Calculated properties

PBEsol predicts that ordered Pd5Zn0.75Cd0.25 (space group I4/mmm, #139) has a formation energy from the elements of -0.2 eV/atom.